Simulation summary

Calculations on tetragonal Cs<sub>2</sub>NaMnCl<sub>6</sub> (I4/mmm) with r2SCAN+rVV10 yield an E<sub>f</sub> of -2.01 eV atom⁻¹.

Calculations on KErTe2 (R-3m) with DFT (r2SCAN) yield an E<sub>f</sub> of -1.64 eV atom⁻¹.

With DFT (r2SCAN), we obtain for hexagonal TlNi<sub>2</sub>SbTe<sub>2</sub> (P6<sub>3</sub>/mmc) an E<sub>f</sub> of -0.26 eV atom⁻¹.

Calculations on trigonal Cu<sub>2</sub>MgSe<sub>2</sub> (P-3m1) with HSEsol yield an E<sub>f</sub> of -0.70 eV atom⁻¹.

Calculations on orthorhombic KFeOF<sub>2</sub> (Imma) with r2SCAN+U yield an E<sub>f</sub> of -2.48 eV atom⁻¹.

With r2SCAN+U, we obtain for VOBr2 (Ama2) an E<sub>f</sub> of -1.48 eV atom⁻¹.

With DFT (r2SCAN), we obtain for SrSiB2O6 (P1) an E<sub>f</sub> of -2.92 eV atom⁻¹.

With r2SCAN+U, we obtain for orthorhombic K<sub>2</sub>NiO<sub>3</sub> (Cmcm) an E<sub>f</sub> of -1.18 eV atom⁻¹.

Calculations on orthorhombic YScS<sub>3</sub> (Pnma) with hybrid DFT (HSE06) yield an E<sub>f</sub> of -2.23 eV atom⁻¹.

With DFT (r2SCAN), we obtain for cubic SbSI (F-43m) an E<sub>f</sub> of -0.33 eV atom⁻¹. Measurements on SbSI (phase not stated) find a formation enthalpy of -25.4 kcal/mol (vapour pressure measurement).

With DFT (r2SCAN), we obtain for monoclinic SrV<sub>2</sub>O<sub>6</sub> (C2/m) an E<sub>f</sub> of -2.79 eV atom⁻¹.

With r2SCAN+rVV10, we obtain for monoclinic Cs<sub>2</sub>S<sub>2</sub>O<sub>3</sub>·H<sub>2</sub>O (C2/m) an E<sub>f</sub> of -1.54 eV atom⁻¹.